With dielectric-dependent range-separated hybrid r2SCAN, we obtain for Sb adsorbed on free-standing single-layer GaSe (remark: the defect holds the carrier little better than the perfect sheet does; such values missed their lab check) an E(+2/+1) - E$_{VBM}$ of -0.20 eV, an E$_{CBM}$ - E(+2/+1) of 3.94 eV and a Fermi-level position of the +2/+1 charge-state transition, with the vacuum level as zero of -6.99 eV.